Computed values

Within PET-OMat, by classical dynamics at 300 K, Ti2ZrYSi2 in P4/nmm, tetragonal (temperature: 1600) is found to have a linear thermal expansion at 300 K in dynamics under a universal potential of 9.7 10⁻⁶/K.